First-principles data

With r²SCAN+rVV10, we obtain for a surface Ru atom (bonded to H, 6 Al and 4 Ru, and to C of the adsorbate; 0.1 Å above the adsorbate-free surface's top heavy atom) beside reacted ZnEt2 (split into C2H5Zn (on Ru) and C2H5 (on Ru)) on bare RuAl(110) surface (θ = 1.00 nm⁻²) (remark: other products may be lower) a d_Ru-H of 1.91 Å, a minimum bond distance r_min(Ru–Al) of 2.53 Å, a maximum bond distance r_max(Ru–Al) of 2.65 Å, a smallest bond length d(Ru–Ru) of 2.89 Å, a longest Ru–Ru bond length of 3.04 Å and a substrate–adsorbate bond distance d(Ru–C) of 2.30 Å.
Calculations on a surface Ru atom (bonded to H and 9 Ru, and to C of the adsorbate; level with the adsorbate-free surface's top heavy atom) beside intact adsorbed CH2 on clean Ru(0001) surface (θ = 0.99 nm⁻²) with r²SCAN+rVV10 yield a d_Ru-H of 1.80 Å, a smallest bond length d(Ru–Ru) of 2.58 Å, a longest Ru–Ru bond length of 2.79 Å and a substrate–adsorbate bond distance d(Ru–C) of 2.14 Å.